pyrochlore Gd2Sn2O7 by r2SCAN meta-GGA => net magnetization 0.00 μB/atom
CF4 (#15) by r2SCAN+rVV10 => net magnetization 0.00 μB/atom
MgTeO4 (#13) by r2SCAN meta-GGA => net magnetization 0.00 μB/atom
Y3Cu4Ge4 (#71) by r2SCAN meta-GGA => net magnetization 0.00 μB/atom
Y2MgSe4 (Fd-3m) by r2SCAN meta-GGA => net magnetization 0.00 μB/atom
MnFe3Al (#14) by r2SCAN meta-GGA => net magnetization 2.17 μB/atom
Sr2Ca2P2O (#139) by r2SCAN+rVV10 => net magnetization 0.00 μB/atom
AlSiSe (#166) by r2SCAN meta-GGA => net magnetization 0.00 μB/atom